Crystal & Space group & Case & Method & Remark & Result & observed \\
\hline
Co1 Ge2 Ru1 Y1 & I-4m2, no. 119 & As incorporated on the Ge sublattice (As$_{\mathrm{Ge}}$), 25% As substitution & DFT (r2SCAN) & - & density of states within about 0.4 eV of the Fermi level 0.416 states/eV per atom & - \\
Ag3 Cl4 Li1 & I-42m, no. 121 & S incorporated on the Cl sublattice (S$_{\mathrm{Cl}}$), 6.25% S substitution & optB88-vdW & doubtful & net spin moment of the cell 0.332 μB; largest spin moment on one atom 0.115 μB & - \\
MnTe2 & P-3m1 & sheet, 2 layers & rVV10+SOC & - & net moment 0.96 μB per atom & - \\
Ca1 Ni2 O5 & Pmmn, no. 59 & - & DFT (r2SCAN) & - & volume 12.8 Å³ per atom & - \\
V2O3F3 & P1 & - & SOGGA & - & largest spin moment on one atom 0.591 μB & - \\
Pt2 Ta1 & Immm, no. 71 & (001) surface plane, 12.7 Å thick film & DFT (PBEsol) & - & density of states within about 0.2 eV of the Fermi level 0.846 states/eV per atom & - \\
Ga2 In2 Se3 Te1 & Pm, no. 6 & - & HSE06+D3(BJ) & - & energy of formation -0.54 eV per atom & - \\
B1 C4 Cu1 N4 & P-43m, no. 215 & Al incorporated on the N sublattice (Al$_{\mathrm{N}}$), 1 out of 16 & DFT (PBEsol) & - & substitution energy 4.83 eV & - \\
Cu2ZnSiS4 & Pmn21 & Sn substituting for Cu, 1 in 8 & BEEF-vdW & doubtful: it includes the strain energy of another functional's geometry & substitution energy 2.44 eV & - \\
Ag1 Mg2 Sc3 & P4/mmm, no. 123 & Li incorporated on the Ag sublattice (Li$_{\mathrm{Ag}}$), 11.1% Li substitution & optB88-vdW & - & density of states within about 0.4 eV of the Fermi level 1.111 states/eV per atom & - \\
Ga1 Pt4 Zn3 & I4/mmm, no. 139 & (100) surface plane, 4.0 Å thick film & DFT (r2SCAN) & doubtful & density of states within about 0.2 eV of the Fermi level 0.421 states/eV per atom & - \\
purple plague (AuAl2) & Fm-3m & Mn substituting for Al, 1 in 16 & MS-B86bl & - & density of states within about 0.4 eV of the Fermi level 0.324 states/eV per atom; spin polarisation near the Fermi level -2.42 %; net spin moment of the cell 4.124 μB; largest spin moment on one atom 4.087 μB & - \\
Al1 B1 N1 P1 & Pmc2$_{1}$, no. 26 & Ga incorporated on the B sublattice (Ga$_{\mathrm{B}}$), 1 out of 8 & DFT (PBEsol) & - & substitution energy 0.37 eV & - \\
Al6 Nb1 Ni3 Ta2 & Cm, no. 8 & neutral antisite Nb on the Al sublattice (Nb$_{\mathrm{Al}}$) (site 1 of 6), periodic cell with 36 atoms & vdW-DF-cx & - & density of states within about 0.4 eV of the Fermi level 0.630 states/eV per atom & - \\
Au1 In1 & P6$_{3}$/mmc, no. 194 & - & hybrid DFT (HSE06) & doubtful: it includes the strain energy of another functional's geometry & energy of formation -0.23 eV per atom & Au1 In1 (phase not stated): formation enthalpy = -10.8 kcal/mol (298.15 K) \\
Rb2MnCl5Br & I4mm & neutral Cl-on-Br antisite, 36-atom cell, from the pure elements & vdW-DF2 & doubtful: it includes the strain energy of another functional's geometry & defect formation energy -0.46 eV & - \\